DFT-HSE06 run on MgCd2ZnTe4 (Cm) finished: ΔEf = -0.7 eV atom⁻¹
vdW-DF2 run on AgH4WNS4 (I-4) finished: ΔEf = -0.5 eV atom⁻¹
DFT-HSE06 run on HgSc2SeTe3 (P1) finished: ΔEf = -1.0 eV atom⁻¹
DFT-r2SCAN run on SrPb2SnTe4 (P4/mmm) finished: ΔEf = -0.8 eV atom⁻¹
AM05 run on Nb2Sn (Cmmm) (remark: doubtful: it includes the strain energy of another functional's geometry) finished: ΔEf = -0.1 eV atom⁻¹
DFT (LDA) run on Na3P (P6/mmm) finished: ΔEf = -0.3 eV atom⁻¹ [experiment: Na3P (Na3As type, P63/mmc): formation enthalpy -32 kcal/mol]
DFT (LDA) run on TaNb2Au6 (R-3m) finished: ΔEf = -0.2 eV atom⁻¹
MACE-MPA-0 (machine-learned potential) run on AuPO4 (I-4) finished: ΔEf = -1.4 eV atom⁻¹
DFT-HSE06 run on ZnTl2SiP4 (I-42m) finished: ΔEf = -0.1 eV atom⁻¹
DFT-PBEsol run on ordered PbS0.75Se0.25 (Pmmn) finished: ΔEf = -0.4 eV atom⁻¹
r²SCAN+rVV10+SOC run on ordered Sr2AsCl0.5Br0.5 (P2/m) finished: ΔEf = -2.0 eV atom⁻¹
DFT-PBEsol run on CuHfO3 (R3c) finished: ΔEf = -2.2 eV atom⁻¹
SCAN run on In2Al2PN3 (P3m1) (remark: doubtful: it includes the strain energy of another functional's geometry) finished: ΔEf = -0.5 eV atom⁻¹
DFT-r2SCAN run on ordered Al3.5Ga0.5CO4 (Cm) finished: ΔEf = -2.4 eV atom⁻¹
DFT-r2SCAN run on Ti6PtTe2 (P-62m) finished: ΔEf = -0.6 eV atom⁻¹
DFT (LDA) run on AlGeTe3 (P-31m) finished: ΔEf = -0.2 eV atom⁻¹
PET-OMat-S (machine-learned potential) run on Au2CdGeS3Te (Cm) finished: ΔEf = -0.2 eV atom⁻¹
DFT (LDA) run on beta-RbCuC2 finished: ΔEf = 0.4 eV atom⁻¹
r²SCAN+D3(BJ) run on KLuSe2 (P-3m1) finished: ΔEf = -2.0 eV atom⁻¹
DFT-HSE06 run on ordered Hg0.25Zn0.5Cd0.25Te (Pm) finished: ΔEf = -0.5 eV atom⁻¹
DFT-HSE06 run on KNa2TlBr2Cl2 (P2/m) finished: ΔEf = -1.7 eV atom⁻¹
DFT-r2SCAN run on BaPdZn3 (I4mm) finished: ΔEf = -0.4 eV atom⁻¹
r²SCAN+D3(BJ) run on MoNbS2Se2 (P-6m2) finished: ΔEf = -1.0 eV atom⁻¹
DFT (LDA) run on MgZr3N (Pm-3m) finished: ΔEf = -0.9 eV atom⁻¹
DFT-HSE06 run on ScHfTi4 (P-6) finished: ΔEf = 0.0 eV atom⁻¹
DFT-PBEsol run on ordered Ge0.2Si0.8C (R3m) finished: ΔEf = -0.1 eV atom⁻¹
RPA@PBEsol run on V2CrFe (Fm-3m) (remark: doubtful: it includes the strain energy of another functional's geometry) finished: ΔEf = -0.1 eV atom⁻¹
PET-OMat-S (machine-learned potential) run on ordered SrPdAuSi0.5Ge1.5 (C2) finished: ΔEf = -0.6 eV atom⁻¹
PET-OMat-S (machine-learned potential) run on NaLi2Lu3S6 (C2/m) finished: ΔEf = -1.9 eV atom⁻¹
DFT-HSE06 run on Ti2Ta4CN5 (P3m1) finished: ΔEf = -1.2 eV atom⁻¹
rVV10 run on CdSnSe2 (P4/mmm) finished: ΔEf = -0.5 eV atom⁻¹
DFT (LDA) run on In3Al3P2Sb4 (P3m1) finished: ΔEf = -0.2 eV atom⁻¹